{"formula": "tetragonal VAu6Ag", "sg": "P4/mmm, No. 123", "case": "neutral missing gold atom (next to 8 Au and 4 V), 32-atom cell", "xc": "DFT-r2SCAN", "mean radial shift ⟨Δr⟩ of the defect's first neighbours (negative if inward) [Å]": -0.065, "largest displacement magnitude among host-lattice atoms [Å]": 0.084}